crystal & symmetry & system & functional & remark & electron affinity (EA) [eV] \\
\hline
Lu2TiO5 & Pnma & (001) surface, ending in O over Lu, from the bulk band edges & r2SCAN meta-GGA & - & 2.57 \\
chalcopyrite silver selenogallate & - & (101) surface, Ag termination above Se, from the bulk band edges & r2SCAN meta-GGA & - & 4.62 \\
Sr₂CoNbO₆ & Fm-3m & (100) surface, CoNbO₄ termination above Sr₂O₂, from the bulk band edges & HSE06 hybrid DFT & - & 3.31 \\
BaFeN₂ & Cmce & (010) surface, Ba termination above 2 N, from the bulk band edges & r2SCAN meta-GGA & The ionisation energy lies outside the usual range, so it may be wrong & 0.64 \\